Ni<sub>3</sub>Ga<sub>2</sub>Al [P4/mmm, #123] was studied in r²SCAN, where its shortest Ni–Al bond length equals 2.48 Å and its shortest Ni–Ga bond length equals 2.49 Å.
LaCu<sub>2</sub>Zn<sub>3</sub> [P6/mmm, #191] was studied in r²SCAN, where its unscreened intraband plasma energy equals 5.17 eV, its lowest principal unscreened plasma frequency equals 4.99 eV, its lowest plasmon energy ħω_pl equals 12.64 eV, its localised surface plasmon Q factor (−ε<sub>1</sub>/ε<sub>2</sub>) for 633 nm light equals 0.54, its solar absorptance α<sub>s</sub> (opaque) equals 34 % and its visible light transmittance of a 10 nm film equals 29 %.
Within r²SCAN, LaAl<sub>3</sub>Ge<sub>2</sub> [P6<sub>3</sub>/mmc, #194] is found to have a bulk modulus B<sub>0</sub> of 74 GPa.
Within r²SCAN, BaTiCuAs<sub>2</sub> [I-4m2, #119] is found to have an EFG asymmetry parameter η at the Cu site of 0.00, a magnitude of the Cu quadrupole coupling constant of 7.97 MHz, a highest Cu NQR frequency of 3.98 MHz, an EFG V<sub>zz</sub> (As) of 10.2 ×10²¹ V/m², an EFG asymmetry parameter η at the As site of 0.80 and a magnitude of the As quadrupole coupling constant of 76.5 MHz.
Within r²SCAN+rVV10, La<sub>2</sub>YAs<sub>3</sub> [I4/mmm, #139] is found to have an average QTAIM charge of La of 1.66 e, an average QTAIM charge of Y of 1.85 e and an average QTAIM charge of As of -1.72 e.
ErCuPb [P6<sub>3</sub>mc, #186] was studied in r²SCAN, where its shear modulus G equals 52.5 GPa, its Young's modulus of elasticity equals 129 GPa, its Poisson's ratio equals 0.23, its ρ<sub>calc</sub> equals 11.1 g/cm^3, its bulk modulus equals 78.9 GPa and its A^U equals 0.15.
Within r²SCAN, HfPt<sub>6</sub>Zn [P4/mmm, #123] is found to have an optical dielectric constant (real part, 633 nm) of 13 and an Im(ε) at 633 nm of 28.
Sr<sub>2</sub>MnPd<sub>4</sub>Ge<sub>3</sub> [P-4m2, #115] was studied in r²SCAN, where its average QTAIM charge of Sr equals 1.41 e, its average QTAIM charge of Mn equals 0.69 e, its average QTAIM charge of Pd equals -0.79 e and its average QTAIM charge of Ge equals -0.11 e.